Calculations on an O atom (bonded to 1 Ga and 2 Zn; 2.64 Å from the defect) at an O vacancy with one H 2.2 Å away (charge -1; as H on metal; the missing O was bonded to 2 In and 1 Ga; the metals nearest to the vacant site are In at 1.4 Å, In at 1.9 Å, Ga at 2.9 Å, Zn at 3.0 Å and Ga at 3.1 Å) in low-density a-InGaZnO4 (ρ = 5.53 g/cm³) with LAK on r²SCAN geometries (remark: such values missed their lab check; a learned potential made the glass; it may ionize in a larger cell; metals trap two of the electrons, and in HSE06 such forms are almost never as stable as charge +1) yield a ¹⁷O QCC (C_Q) of 4.73 MHz. With RPBE on rescaled r²SCAN geometries, we obtain for cleavage along a (0001) plane doped with Sn at Ru sites in Ru (elemental ruthenium) (space group P6_3/mmc) (3.95 Sn per nm² or 1 per 4 primitive cells of the plane, neutral cell, cut between atomic planes 2.13 Å apart) (remark: the same calculation in r2SCAN missed its lab check) an E_seg per Sn atom (bulk → relaxed cleavage surface, negative values weaken cohesion) of -2.15 eV and a relative change in relaxed work of separation with respect to the pure crystal of -27.3 %. With r²SCAN+rVV10 on rescaled r²SCAN geometries, we obtain for the bound N–vacancy pair, with the vacancy on the C site, in TiC (titanium(IV) carbide) (space group Fm-3m) (N next to 6 Ti) (remark: not checked against measurements; the lowest interstitial has a host atom off its site, which may take a high barrier to reach; in the undisturbed crystal it would dissolve less, bind to vacancies much more strongly and perhaps move faster) a vacancy trapping energy of interstitial nitrogen neglecting zero-point energy (positive when trapping is favorable) of 4.32 eV and a N–vacancy binding energy (relative to interstitial N, positive for attraction, with r2SCAN ZPE correction) of 4.32 eV. With TASK, we obtain for Mo_Si near the interface of monolayer MoS2 capped with amorphous SiO2 (6.9 Å into the amorphous SiO2 from interface 2, at a site bonded to 4 O) (remark: one site in one model; one charge is only metastable; includes a wider rearrangement of the stack; the same calculation in HSE06 missed its lab check) a trap level Et(0/-1) measured from EV of the MoS2 monolayer of 3.40 eV. Calculations on Mg on C's site next to interstitial H in C (space group Fd-3m) (charge 0, spin 1/2, about Cs symmetry, nucleus: C with 4 C at 1.50 to 1.60 Å and 1 Mg at 2.01 Å, 1.53 Å from the atom with the most spin, mean of 2 alike) with r²SCAN on HSE06 geometries yield a net unpaired spin inside the atomic Voronoi polyhedron of 0.001 electrons. Calculations on the aqueous cleavage of the Si-Ge bond of Si(GeH3)2(OH)-GeH3 (a cluster model of SiGe) by HF2⁻ with NH4⁺ (3 further explicit waters, etchant at 1 mol/L, its parts already together, associative path) with r²SCAN-D4/SMD//B3LYP-D4 (remark: this method missed its lab check; the change with temperature is unreliable; ωB97M-V's barriers for Ge and SiGe are far above those from measured etch rates) yield a log10 of the per-bond transition state theory rate in s⁻¹ at 80 °C with 1 M preformed etchant complex of 2.0. Calculations on the etch step (*Si)2(*SiH)SiH + F2(g) → (*Si)2SiHF + *SiHF (F2 breaking the Si-Si dimer bond; biaxially strained by -2%) on H-terminated Si(100)-(2×1) (one H per dimer atom) (1.14 nm² cell) with r²SCAN+rVV10 (remark: the molecule's second half may instead land elsewhere or escape) yield a shorter of the two new Si-F bond lengths in the product of 1.60 Å and an interatomic distance of the longer newly formed Si-F bond in the product of 1.60 Å. With RPBE on rescaled r²SCAN geometries, we obtain for cleavage through a sheet of Sc on Co sites in the (111) plane of CoSi2 (space group Fm-3m) (fluorite-type structure, 2.05 Sc per nm² or 1 per 4 primitive cells of the plane, neutral cell, cut between atomic planes 1.53 Å apart, with Si outermost on both sides) (remark: not checked against measurements) a change in work of separation per Sc solute atom vs. the undoped crystal, without surface relaxation of -1.14 eV, a rigid-block cohesive strength estimated at the separation of maximum traction in r2SCAN of 23.1 GPa and a relative change in peak traction compared with the pure crystal, estimated at the r2SCAN peak opening of -8.2 %. With r²SCAN on HSE06 geometries, we obtain for Cd on Ga's site next to Mn on Ga's site in wurtzite GaN (space group P63mc) (charge -1, spin 2, about Cs symmetry, nucleus: Ga with 4 N at 1.95 Å, 3.18 Å from the atom with the most spin, mean of 2 alike) a net unpaired spin inside the atomic Voronoi polyhedron of 0.005 electrons. Calculations on the splitting of adsorbed SiClI2 into adsorbed SiI2 and one chlorine adatom on the silicon-terminated (210) face of HfSi (axis lengths b < c < a) with harmonic transition-state theory on RPBE//rev-vdW-DF2 (remark: only an estimate, as no saddle converged) yield a log₁₀ of the forward rate constant kf (s⁻¹) at 200 °C of 10.5, a log₁₀ of the forward rate constant kf (s⁻¹) at 300 °C of 10.9, a log₁₀ of the forward rate constant kf (s⁻¹) at 400 °C of 11.1 and a log10 of the reverse rate coefficient in s⁻¹ per surface site at 300 °C, for unit coverages of the reacting species of 6.3. With RPBE ΔSCF on r²SCAN+rVV10 geometries, we obtain for a surface N atom (bonded to H and Ti, and to N of the adsorbate; 1.1 Å above the adsorbate-free surface's top heavy atom) beside adsorbed atomic N on TiN(111), with a full layer of NH in the places of the next N (coverage 1.08 per nm²) (remark: its lab check passed, but had no case like this; an idealized termination; a bond of the surface opens) a N 1s core-level binding energy (CLBE, Fermi-level reference, aligned to one measured peak) of 397.68 eV and a N 1s binding energy shift relative to the substrate peak of 0.46 eV. With PBEsol on HSE06 geometries, we obtain for a Tc atom occupying a Ti lattice site in rutile titanium(IV) oxide (space group P4_2/mnm) (charge -2, spin 3/2, about Cs symmetry, nucleus: O with 2 Ti at 1.93 to 1.95 Å and 1 Tc at 2.00 Å, 2.0 Å from the atom with the most spin) (remark: this charge is never the stable one) an isotropic ¹⁷O HFCC of 1.09 MHz, a ¹⁷O anisotropic hfi parameter (A∥ − a)/2 of 1.53 MHz, a ¹⁷O nuclear quadrupole coupling e²Qq/h of -2.10 MHz and a net unpaired spin inside the atomic Voronoi polyhedron of 0.080 electrons.